Calculated properties

At the r2SCAN level, the V(Ir)⁰ defect (next to 4 Ir and 6 Si) in Ir3PtNi4Si8 [Pm] (32-atom supercell, elemental reference states) shows a defect formation energy of 1.94 eV.
According to r2SCAN, the V(Se)⁰ defect (6-fold site) in Ca6ZrSe8 [Fm-3m] (30-atom supercell, elemental reference states) has a defect formation energy of 5.06 eV.
At the MS0 level, the V(S)⁰ defect in LaYS2 [R-3m] (28-atom supercell, elemental reference states) (remark: doubtful: it includes the strain energy of another functional's geometry) shows a defect formation energy of 4.62 eV.
At the r2SCAN+D3(BJ)-ATM+SOC level, the Al(Ga)⁰ defect (site 2 of 5) in Ga7AlSb8 [Pmm2] (32-atom supercell, elemental reference states) (remark: doubtful: it includes the strain energy of another functional's geometry) shows a defect formation energy of -0.04 eV.
According to r2SCAN+SOC, the Mg(Cd)⁰ defect (site 1 of 2) in MgCd2HgS4 [Pm] (32-atom supercell, elemental reference states) (remark: doubtful: it includes the strain energy of another functional's geometry) has a defect formation energy of -1.68 eV.
At the BEEF-vdW level, a neutral Pd vacancy (6-fold site) in Pd5CuSe8 [I-4m2] (28-atom cell, from the pure elements) (remark: doubtful: it includes the strain energy of another functional's geometry) shows a defect formation energy of 1.36 eV.
According to PBEsol, the V(Ac)⁰ defect (6-fold site) in Ac4CoCl5 [C2/m] (30-atom supercell, elemental reference states) has a defect formation energy of 2.97 eV.
According to PBEsol, the N(i)⁰ defect in LaCoNi [P-6m2] (24-atom supercell, elemental reference states) has a defect formation energy of -0.64 eV.
At the PET-OMat-S (machine-learned potential) level, a neutral Ba vacancy (6-fold site) in Ba2Cd2Sb3 [C2/m] (28-atom cell, from the pure elements) shows a defect formation energy of 3.26 eV.
At the PET-OMAD-S (machine-learned potential) level, the V(La)⁰ defect in LaIr3Pt2 [P6/mmm] (36-atom supercell, elemental reference states) shows a defect formation energy of 5.53 eV.
According to PBEsol, a neutral Sn-on-Au antisite in AuSnSb [P3m1] (27-atom cell, from the pure elements) has a defect formation energy of 0.49 eV.
According to r2SCAN, the S(i)⁰ defect in La6NSe3S2 [C2/m] (36-atom supercell, elemental reference states) has a defect formation energy of -2.65 eV.